* ScVF7 in Cmcm: r2SCAN+U (remark: has imaginary modes) softest phonon mode frequency (negative if unstable) -31 cm⁻¹, ω_max 786 cm⁻¹, maximum longitudinal phonon frequency at the Gamma point 786 cm⁻¹
* Y6TeO12 in R-3: r2SCAN u_rms of Y along c at 298 K 0.062 angstrom, root mean square atomic displacement (Y, ⊥ c, 298 K) 0.064 angstrom, u_rms of Te along c at 298 K 0.051 angstrom, root mean square atomic displacement (Te, ⊥ c, 298 K) 0.052 angstrom, u_rms of O along c at 298 K 0.075 angstrom, root mean square atomic displacement (O, ⊥ c, 298 K) 0.077 angstrom